Computed values

rev-vdW-DF2 predicts that the splitting of surface-bound Al(CH₃)₂Cl into surface-bound Al(CH₃)₂ and Cl on the Al/Ni-terminated (110) face of NiAl already carrying 22.4 adsorbed nickel atoms per square nanometer (surface cell area 0.94 nm²) (remark: this method puts whole depositions too far uphill; the surface itself rearranges; the program warned about an electronic state; the layer rearranges into a higher form than its reference, and a lower one may exist; an adsorbed state may be short-lived; the layer rearranges into a lower form than its reference) has a reaction energy (each species adsorbed separately) of 0.10 eV.
RPBE//rev-vdW-DF2 predicts that the reaction CCCHCHO* → CHCHCC* + O* on Rh(100) (remark: not checked against measurements) has a reaction energy (each species adsorbed separately) of 0.00 eV.
r²SCAN+rVV10//rev-vdW-DF2 gives the reaction H₂O* + O* → 2 OH* on Ir(111) precovered with 9.7 O per nm² (surface cell area 1.03 nm²) (remark: not checked against measurements; the layer rearranges into a higher form than its reference, and a lower one may exist; the search may have missed a lower arrangement of the layer) a reaction energy (each species adsorbed separately) of 0.24 eV.
RPBE//rev-vdW-DF2 gives CH₃OH* → CH₃O* + H* on Ru(101̄5) precovered with 2.2 tmm nm⁻² (1.35 nm² cell, tmm: trimethylenemethane) (remark: not checked against measurements; the layer rearranges into a lower form than its reference; the layer has a lower arrangement that the search missed; the search may have missed a lower arrangement of the layer) a reaction energy (each species adsorbed separately) of -0.78 eV.
optB88-vdW//rev-vdW-DF2 predicts that the surface step Al(CH₃)₃I* + Cu* → Al(CH₃)₂I* + Cu(CH₃)* on the Al/Cu-terminated (001) surface of η2-CuAl, indexed with axes b < c < a (remark: this method puts whole depositions too far uphill) has a reaction energy (each species adsorbed separately) of -0.75 eV.
r²SCAN+rVV10//rev-vdW-DF2 gives the reaction N2H4* → 2 NH2* on Mo(110) precovered with 6.2 I per nm² (1.12 nm² cell) (remark: not checked against measurements) a reaction energy (each species adsorbed separately) of -2.55 eV.
optB88-vdW//rev-vdW-DF2 gives Hf(NH₃)F₂(ad) → Hf(NH₂)(HF)F(ad) on HfN(100) (Hf/N-terminated) (remark: this method puts whole depositions too far uphill) a reaction energy (each species adsorbed separately) of 1.45 eV.